Simulation summary

Crystal	Symmetry	System	Method	Remark	Result
Ba2 Ir1 Mg1 O6	No. 225	Li_Mg center, substituted fraction x = 1/4	r2SCAN	not the ground state	density of electronic states g(E) within roughly 0.4 eV on either side of the Fermi level 0.367 states/eV per atom; electron spin polarization in an energy window around E_F 40.22 %; largest local spin magnetic moment μ_spin 1.348 μ_B
(100) Ruddlesden–Popper NaLaTiO₄ surface	-	9.4 Å thick layer	LDA	-	calculated band gap 2.50 eV
Ag3 F2 Se1	No. 71	V_Se⁰ center, 30 atoms/cell	SOGGA11	-	density of electronic states g(E) within roughly 0.4 eV on either side of the Fermi level 0.205 states/eV per atom
KGeF2Cl	P21/m	(010) surface, 5.9 Å film	r2SCAN	-	EA 1.88 eV